Simulation summary

compound & symmetry & system & method & remark & result \\
\hline
2H-MoTe$_{2}$ (P63/mmc) substitutionally doped with sulfur to 5.4×10²⁰ cm⁻³ (2.08% of the tellurium sites) & - & ordered uncharged dopants in a bulk layered crystal, r2SCAN+rVV10-optimized lattice of the undoped material, spin-orbit effects ignored & LAK on r2SCAN+rVV10 geometries & not checked against measurements & v$_{doped}$/v$_{undoped}$ (conduction band velocity, supercell folding corrected, at the filling level for one electron per dopant) 0.98; spectral weight of the unfolded conduction band at the level corresponding to one electron per dopant 93 %; S contribution to the conduction band at the energy reached by filling it with one electron per dopant 0.4 %; replaced-atom character of the undoped conduction band at the energy corresponding to a filling of one electron per dopant 0.5 % \\
dissociation of adsorbed CHCHCC into adsorbed CCHCC and H on the Al/Ru-terminated RuAl(110) surface & - & - & harmonic transition-state theory on RPBE//rev-vdW-DF2 & - & log10 k$_{f}$(200 °C) in s⁻¹ 5.6; log10 k$_{f}$(300 °C) in s⁻¹ 6.9; log10 k$_{f}$(400 °C) in s⁻¹ 7.9; log10 of the reverse rate constant in s⁻¹ at 300 °C, per site at unit coverages 6.6 \\
the gas-phase dissociative ionization e⁻ + NbCl4(OtBu) → NbCl3(OtBu)⁺ + Cl + 2 e⁻ & - & - & B2GP-PLYP-D3(BJ)//ωB97X-D3(BJ) & not checked against measurements & thermochemical threshold E$_{th}$(0 K) 9.89 eV \\
amorphous HfO$_{2}$ surface with OH at an areal density of 6.7 nm⁻² & - & C atom (bonded to 3 H and C; one of 3 alike) of intact adsorbed tBuOH, adsorbed at a surface density of 0.84 × 10¹⁴ per cm² & r2SCAN+rVV10 & one small patch, and a learned potential made the glass & length of the shortest carbon–hydrogen bond 1.09 Å; longest C–H bond length 1.10 Å; r(C-C) 1.52 Å; Δz above the uppermost heavy atom of the adsorbate-free surface -0.5 Å \\
monoclinic (P21/c) Hf0.5Zr0.5O2 with Al on 6.25% of the cation sites and Ta on 6.25% of the cation sites & - & clamped to the polar phase's (001) plane at 0% biaxial strain, in its own lowest orientation, one quasi-random Hf14Zr14Al2Ta2O64 cell & HSE06 on r2SCAN+rVV10 geometries & not checked against measurements & energy above the polar Pca2_1 film -43.4 meV per formula unit \\
WO3 & P21/c & interstitial Pt & DD-RSH-CAM & a lower state may be missing; spin-orbit coupling matters here, and is left out; less sure for a partly filled d or f shell; an unsure finite-size correction; the carriers may be the host's own; a charge may not be stable; this method missed its lab check & (6+/5+) defect level above the top of the valence band 0.95 eV; (6+/5+) defect level below the bottom of the conduction band 2.91 eV \\
SiCl$_{3}$N(CH$_{3}$)$_{2}$* dissociation into N(CH$_{3}$)$_{2}$* + SiCl$_{3}$* on the silicon-terminated (210) surface of HfSi (b < c < a setting) & - & - & RPBE//rev-vdW-DF2 & only an estimate, as no saddle converged; further bonds break past the saddle; the reactant is unbound in this method, so this means little & E$_{TS}$ − E$_{IS}$, with the adsorbed reactant as initial state 0.32 eV \\
A-type lanthanum sesquioxide & - & C dopant on a La site (CLa), net spin moment: 1 μB for charge 0, 0 μB for charge -1, metastable defect configuration for charge 0 & HSE & it has rearranged away from the named sites; one charge is never the lowest (negative U); one vibration describes it poorly; the host also self-traps holes; such barriers missed their lab check, and real ones can be far lower & classical activation energy for hole capture at charge -1, from the CC diagram 0.16 eV; Marcus hole-capture barrier, q = -1 0.07 eV \\